Computed values

Compound	Symmetry	Functional	Result
KTa₃O₅F₆	#174	r²SCAN	largest coupling of a shear thickness vibration 65.7 %; largest transverse coefficient e31,f of a clamped film 4.04 C/m²; largest harvesting figure e31,f²/ε 63.7 GPa
langasite-type barium niobium gallium silicate	-	GGA-PBEsol	largest coupling of a shear thickness vibration 4.8 %; largest transverse coefficient e31,f of a clamped film 0.70 C/m²; largest harvesting figure e31,f²/ε 4.2 GPa
Cs₄ZnGe₃Cl₁₂	#160	r²SCAN+rVV10	largest coupling of a shear thickness vibration 43.4 %
rhombohedral potassium metaniobate	#160	r²SCAN	largest coupling of a shear thickness vibration 89.7 %
CaGeP₂S₆	#7	r²SCAN	largest coupling of a shear thickness vibration 7.6 %; largest transverse coefficient e31,f of a clamped film 0.43 C/m²; largest harvesting figure e31,f²/ε 1.6 GPa
sodium trichlorostannate (NaSnCl₃)	#161	r²SCAN+rVV10	largest coupling of a shear thickness vibration 38.5 %
ordered KGa₀.₇₅Al₀.₂₅SiO₄	#82	GGA-PBEsol	largest coupling of a shear thickness vibration 13.9 %; largest transverse coefficient e31,f of a clamped film 0.76 C/m²; largest harvesting figure e31,f²/ε 8.9 GPa
dipotassium hexafluorostannate (K₂SnF₆)	#159	r²SCAN	largest coupling of a shear thickness vibration 1.1 %
LiSnBr₃	#161	r²SCAN+rVV10	largest coupling of a shear thickness vibration 36.3 %
barium gallate (BaGa₂O₄)	#82	GGA-PBEsol	largest coupling of a shear thickness vibration 13.1 %; largest transverse coefficient e31,f of a clamped film 0.93 C/m²; largest harvesting figure e31,f²/ε 9.1 GPa
BaGeP₂Se₆	#4	r²SCAN+rVV10	largest coupling of a shear thickness vibration 1.3 %; largest transverse coefficient e31,f of a clamped film 0.19 C/m²; largest harvesting figure e31,f²/ε 0.4 GPa
Na5PS4Cl2	Amm2	r²SCAN+rVV10	largest coupling of a shear thickness vibration 54.7 %